Q: What does GW (G0W0@PBEsol) give for 4H-germanium carbide (uniaxially strained by -3% along [0001])?
A: The calculated direct band gap is 3.739 eV.

Q: What does PBEsol give for Mg2RuCu (P4/mmm)?
A: The density of electronic states g(E) within roughly 0.2 eV on either side of the Fermi level is 0.443 states/eV per atom and the average Fermi velocity is 4.588 10⁵ m/s.

Q: What does LDA give for W2ReTe4Se2 (P3m1) (remark: doubtful)?
A: The largest local spin magnetic moment μ_spin is 0.000 μB.

Task: estimate the r2SCAN result for ordered In0.5Ga0.5Al5N5As (P1).
Answer: density of electronic states g(E) within roughly 0.4 eV on either side of the Fermi level 0.031 states/eV per atom

Q: What does PBEsol give for In6O8TaV (Pmm2) ((001) biaxial strain, ε = -1.6%) (remark: doubtful: the cell isn't fully relaxed)?
A: The atomic volume is 18.4 A^3/atom.

Q: What does PET-OMat-S (machine-learned potential) give for In5Pt2Zr (I4/mmm)?
A: The atomic volume is 20.7 A^3/atom.

In the lab, unstrained Bi2O3 (α, monoclinic, P21/c) shows a band gap of 2.85 eV.
Q: What does PBEsol give for bismuth(III) oxide (Bi2O3) (P31c) (-3.6% biaxial (0001) strain at constant perpendicular cell length)?
A: The calculated band gap E_g is 1.36 eV.

Task: estimate the LDA result for ordered Hf0.2Ti0.8N (Immm) (uniaxially strained by +1% along [010]).
Answer: density of electronic states g(E) within roughly 0.2 eV on either side of the Fermi level 0.412 states/eV per atom

Q: What does LDA give for Pb4S3Se2Sn (I4/mmm) (P = 4 GPa)?
A: The atomic volume is 23.9 A^3/atom.

Task: estimate the CHGNet 0.3.0 (machine-learned potential) result for ordered AgCuAl0.5In0.5GaSe2Te2 (C2) ((100) biaxial strain, ε = +2%).
Answer: atomic volume 27.6 A^3/atom

Q: What does PBEsol give for InNTi3 (Pm-3m)?
A: The atomic volume is 14.3 A^3/atom.

Task: estimate the rMS-RPBEl result for O4WY (I4_1/a) (P = 12 GPa).
Answer: density of electronic states g(E) within roughly 0.4 eV on either side of the Fermi level 0.611 states/eV per atom